First-principles data

[HSE06 (relaxed in HSE06)] O-site vacancy in an amorphous InGaZnO4 model cooled at 270 K/ps, S4 (168-atom structural model) (remark: a learned potential made the glass; not checked against measurements; corrected for the glass's own relaxation): migration energy for long-range transport measured from the global-minimum site, charge state +2 = 1.80 eV
[HISS] H interstitial in amorphous Ga-Zn-O (Ga:Zn = 1:5), S5 (150-atom structural model) (remark: a learned potential made the glass; the activation energy is too high, to judge by measurements): migration energy for long-range transport measured from the global-minimum site, charge state +1 = 1.38 eV
[DD-PBE0] O-vacancy defect in a-In-Ga-Zn-O of metal composition In:Ga:Zn = 2:1:1 (atomic), S8 (171-atom structural model) (remark: a learned potential made the glass; not checked against measurements): migration energy for long-range transport measured from the global-minimum site, charge state +2 = 1.61 eV
[HSE06 hybrid DFT] H interstitial in amorphous In-Zn-O (In:Zn = 2:1), S1 (168-atom structural model) (remark: a learned potential made the glass; the activation energy is too high, to judge by measurements): migration energy for long-range transport measured from the global-minimum site, charge state +1 = 1.35 eV
[HISS] interstitial H in a non-crystalline In-Ga-Zn mixed oxide (In:Ga:Zn = 1:3:2 by moles of metal), S6 (168-atom structural model) (remark: a learned potential made the glass; the activation energy is too high, to judge by measurements): migration energy for long-range transport measured from the global-minimum site, charge state +1 = 1.22 eV